formula & space group & functional & optical reflectivity R at 450 nm [%] & optical reflectivity R at 550 nm [%] & optical reflectivity R at 633 nm [%] & optical reflectivity R at 650 nm [%] \\
\hline
Y$_3$AuC & Pnma & r²SCAN & 41 & 45 & 46 & 46 \\
TiNbSi$_2$P$_2$ & P4mm & r²SCAN & 52 & 48 & 46 & 45 \\
Sc$_5$Rh$_6$Al & Immm & r²SCAN & 32 & 44 & 55 & 57 \\
HfCoCuIn & F$\bar{4}$3m & r²SCAN & 45 & 41 & 47 & 48 \\
TaCoRu$_2$ & P4/mmm & r²SCAN & 62 & 60 & 59 & 58 \\
Zn$_4$In$_2$Ga$_5$ & C2/m & r²SCAN & 82 & 81 & 82 & 82 \\
Mg$_2$In$_9$Sn & P4/mmm & r²SCAN & 91 & 91 & 91 & 90 \\
PdZn$_3$ & I4/mmm & r²SCAN & 56 & 59 & 60 & 64 \\
Ca$_2$IrGe$_2$ & P4/mbm & r²SCAN & 39 & 42 & 45 & 45 \\
ordered Hf$_{1.5}$Zr$_{0.5}$Ge & Fmm2 & r²SCAN & 45 & 45 & 47 & 48 \\
Sc5SiTe5 & C2/m & r2SCAN+rVV10 & 40 & 39 & 38 & 37 \\
Sr$_2$PtScO$_6$ & Fm$\bar{3}$m & r²SCAN & 13 & 12 & 12 & 12 \\
Ca$_3$Ag$_4$Zn$_4$ & C2/m & r²SCAN & 74 & 76 & 78 & 78 \\
CaNi$_4$SbP$_2$ & P4/mmm & r²SCAN & 37 & 44 & 46 & 45 \\
Pt$_2$Cu$_2$Au & Cmmm & r²SCAN & 59 & 66 & 70 & 71 \\
Ca$_2$Cu$_2$In & Cmmm & r²SCAN & 44 & 61 & 66 & 67 \\
Ba$_3$In$_2$SnBi$_6$ & P$\bar{3}$m1 & r2SCAN+rVV10 & 58 & 60 & 62 & 62 \\
Ni$_2$SiP & Pmmn & r²SCAN & 48 & 50 & 54 & 54 \\
MgGaSi & Pnma & r²SCAN & 69 & 61 & 62 & 63 \\
Th$_3$Pd$_4$ & R$\bar{3}$ & r²SCAN & 44 & 49 & 53 & 54 \\
CaInP & P4/nmm & r2SCAN+rVV10 & 34 & 32 & 35 & 35 \\
RuZnP & Pnma & r²SCAN & 47 & 48 & 45 & 45 \\
LaGaAl$_3$ & I4mm & r²SCAN & 58 & 58 & 61 & 61 \\
YSc$_5$Ga$_6$ & Immm & r²SCAN & 59 & 58 & 59 & 59 \\
MgTi$_3$Ni$_4$ & R$\bar{3}$m & r²SCAN & 49 & 46 & 41 & 40 \\
Zr3IrGa3 & Cmcm & r²SCAN & 43 & 51 & 54 & 55 \\
Zr3NiIr2ZnGa2 & Amm2 & r²SCAN & 55 & 52 & 54 & 54 \\
TaCoGa2 & P4/mmm & r²SCAN & 48 & 51 & 56 & 57 \\
Sr2NiZn3Ga4 & P-4m2 & r²SCAN & 54 & 54 & 65 & 66 \\
Sc$_6$BiAs$_2$P$_3$ & C2/m & r²SCAN & 41 & 40 & 41 & 41 \\
Sc$_5$AuGa$_4$ & P4/mmm & r²SCAN & 53 & 56 & 57 & 57 \\
Sr$_2$Au$_2$BiSb & P$\bar{6}$m2 & r2SCAN+rVV10 & 50 & 54 & 52 & 52 \\